Calculated properties

Q: What does r2SCAN+rVV10 give for ThK$_{2}$Br$_{4}$Cl$_{2}$ [C2/m]?
A: The mean Bader charge (K) is 0.88 e, the mean Bader charge (Th) is 2.49 e, the mean Bader charge (Br) is -0.70 e and the mean Bader charge (Cl) is -0.73 e.

Q: What does r2SCAN give for Al$_{2}$Ni$_{9}$Zr [P4/mmm]?
A: The mean Bader charge (Zr) is 1.56 e, the mean Bader charge (Ni) is -0.62 e and the mean Bader charge (Al) is 2.00 e.

Task: estimate the r2SCAN+rVV10 result for Cu$_{2}$AgRbCl$_{4}$ [I222].
Answer: mean Bader charge (Rb) 0.86 e, mean Bader charge (Ag) 0.58 e, mean Bader charge (Cu) 0.55 e and mean Bader charge (Cl) -0.64 e

Q: What does r2SCAN+rVV10 give for Cd$_{2}$Ba$_{3}$As$_{4}$ [C2/m]?
A: The mean Bader charge (Ba) is 1.32 e, the mean Bader charge (Cd) is 0.34 e and the mean Bader charge (As) is -1.16 e.

Task: estimate the r2SCAN result for Pt$_{5}$Sr$_{2}$Si$_{3}$ [Ibam].
Answer: mean Bader charge (Sr) 1.44 e, mean Bader charge (Pt) -1.28 e and mean Bader charge (Si) 1.17 e

Q: What does r2SCAN give for TiSr$_{2}$S$_{8}$O$_{28}$ [P2$_{1}$/c]?
A: The mean Bader charge (Sr) is 1.78 e, the mean Bader charge (Ti) is 2.43 e, the mean Bader charge (S) is 4.00 e and the mean Bader charge (O) is -1.36 e.

Task: estimate the r2SCAN result for BiInZr$_{4}$N$_{2}$ [P$\bar{6}$m2].
Answer: mean Bader charge (Zr) 1.50 e, mean Bader charge (In) -1.00 e, mean Bader charge (Bi) -0.99 e and mean Bader charge (N) -2.00 e

Task: estimate the r2SCAN result for ZrTi4N6 [Cmcm].
Answer: mean Bader charge (Zr) 2.32 e, mean Bader charge (Ti) 1.97 e and mean Bader charge (N) -1.70 e

Task: estimate the r2SCAN result for Pd$_{5}$HfSc$_{4}$ [P4/mmm].
Answer: mean Bader charge (Sc) 1.60 e, mean Bader charge (Hf) 1.67 e and mean Bader charge (Pd) -1.61 e

Task: estimate the r2SCAN+U result for TiMnO$_{4}$ [Cccm].
Answer: mean Bader charge (Mn) 1.97 e, mean Bader charge (Ti) 2.42 e and mean Bader charge (O) -1.10 e

Task: estimate the r2SCAN result for Zn$_{2}$Ag$_{6}$Sr [P4/mmm].
Answer: mean Bader charge (Sr) 1.38 e, mean Bader charge (Ag) -0.17 e and mean Bader charge (Zn) -0.19 e

Q: What does r2SCAN give for In$_{4}$AuAg$_{3}$Ba$_{2}$ [P$\bar{4}$m2]?
A: The mean Bader charge (Ba) is 1.30 e, the mean Bader charge (Ag) is -0.63 e, the mean Bader charge (Au) is -0.98 e and the mean Bader charge (In) is 0.06 e.

Task: estimate the r2SCAN+rVV10 result for C$_{12}$H$_{16}$N$_{4}$NiO$_{4}$S [C2/c].
Answer: mean Bader charge (N) -1.20 e, mean Bader charge (H) 0.25 e, mean Bader charge (Ni) 1.24 e, mean Bader charge (C) 0.10 e, mean Bader charge (O) -1.42 e and mean Bader charge (S) 4.06 e

Q: What does r2SCAN give for Zr2Ru5ZnB2 [P4/mbm]?
A: The mean Bader charge (Zr) is 1.70 e, the mean Bader charge (Ru) is -0.56 e, the mean Bader charge (Zn) is 0.12 e and the mean Bader charge (B) is -0.36 e.

Q: What does r2SCAN+rVV10 give for Bi$_{4}$In$_{6}$Ba [P$\bar{6}$m2]?
A: The mean Bader charge (Ba) is 1.29 e, the mean Bader charge (In) is 0.17 e and the mean Bader charge (Bi) is -0.57 e.

Task: estimate the r2SCAN result for Ti$_{4}$AuC$_{2}$Bi [P$\bar{6}$m2].
Answer: mean Bader charge (Ti) 1.54 e, mean Bader charge (Au) -1.15 e, mean Bader charge (C) -2.11 e and mean Bader charge (Bi) -0.78 e

Task: estimate the r2SCAN result for TlRuAcH$_{6}$ [P3m1].
Answer: mean Bader charge (Ac) 2.03 e, mean Bader charge (Ru) 0.20 e, mean Bader charge (Tl) 0.39 e and mean Bader charge (H) -0.44 e

Q: What does r2SCAN+rVV10 give for Y$_{2}$As [Pnma]?
A: The mean Bader charge (Y) is 1.06 e and the mean Bader charge (As) is -2.12 e.

Q: What does r2SCAN+U give for Ni$_{3}$Cs$_{2}$F$_{8}$ [C2/m]?
A: The mean Bader charge (Cs) is 0.93 e, the mean Bader charge (Ni) is 1.48 e and the mean Bader charge (F) is -0.79 e.

Task: estimate the r2SCAN result for Ag$_{3}$Sr$_{6}$Ge$_{5}$ [Cm].
Answer: mean Bader charge (Sr) 1.34 e, mean Bader charge (Ag) -0.61 e and mean Bader charge (Ge) -1.24 e

Q: What does r2SCAN give for Al$_{2}$Ir$_{2}$Sr [P4/nmm]?
A: The mean Bader charge (Sr) is 1.40 e, the mean Bader charge (Ir) is -2.60 e and the mean Bader charge (Al) is 1.90 e.

Q: What does r2SCAN give for Sc7Ru2Se2 [Imm2]?
A: The mean Bader charge (Sc) is 1.35 e, the mean Bader charge (Ru) is -3.08 e and the mean Bader charge (Se) is -1.63 e.

Q: What does r2SCAN+U give for LiFe4CrO8 [C2/m]?
A: The mean Bader charge (Li) is 0.90 e, the mean Bader charge (Fe) is 1.87 e, the mean Bader charge (Cr) is 1.88 e and the mean Bader charge (O) is -1.28 e.

Task: estimate the r2SCAN+rVV10 result for TlBrF [Pm].
Answer: mean Bader charge (Tl) 1.16 e, mean Bader charge (Br) -0.43 e and mean Bader charge (F) -0.73 e